DFT results

Ti₆NiBi₂ (P-62m) by PBEsol → V/N 18 Å^3/atom